crystal  system  functional  remark  result
SiCl2CH3 on the Si-terminated IrSi(011) surface (axes b < a < c)  -  r2SCAN+rVV10//rev-vdW-DF2  the same calculation in rev-vdW-DF2 missed its lab check  energy of formation from CH4(g), SiH4(g), HCl(g) and H2(g) -3.36 eV
amorphous In-Ga-Zn-O (In:Ga:Zn = 5:1:3)  Zn atom (bonded to 5 O; 2.80 Å from the defect) at interstitial H (charge +1; as a hydroxyl; nearest metals In at 2.5 Å, In at 2.7 Å, Zn at 2.8 Å, In at 2.9 Å and In at 3.0 Å)  HSE06 on r2SCAN geometries  such values missed their lab check; a learned potential made the glass; the sign means little, as η is near 1  nuclear quadrupole coupling constant C_Q of ⁶⁷Zn -25.6 MHz
α-cristobalite SiO2(101) with 4.9 single silanols per nm²  reaction O-Hf(C5H5)(NMe2)(OH)* + H2O → O-Hf(C5H5)(OH)2* + HNMe2 (co-reactant's ligand exchange; following O-H* + HfCp(NMe2)3 → O-Hf(C5H5)(NMe2)2* + HNMe2 and then O-Hf(C5H5)(NMe2)2* + H2O → O-Hf(C5H5)(NMe2)(OH)* + HNMe2; the grafted Hf is bonded to one O of the surface), 1.63 nm² cell  HSE06-D3(BJ)//r2SCAN+rVV10  r2SCAN+rVV10 missed its lab check on barriers  activation barrier relative to the adsorbed state 0.35 eV; transition state energy with respect to the isolated reactants -0.36 eV; reverse barrier from the adsorbed products 0.92 eV; overall energy barrier including desorption (largest rise from any state to a later one) 0.74 eV
Ti(C6H6)2(ads) on TiSi2(021) (C49 structure, Si termination, a < c < b)  -  r2SCAN+rVV10//rev-vdW-DF2  the same calculation in rev-vdW-DF2 missed its lab check on binding energies  harmonic-oscillator adsorption free energy at 10 Pa, 200 °C 0.35 eV; harmonic-oscillator adsorption free energy at 10 Pa, 300 °C 0.60 eV; harmonic-oscillator adsorption free energy at 10 Pa, 400 °C 0.86 eV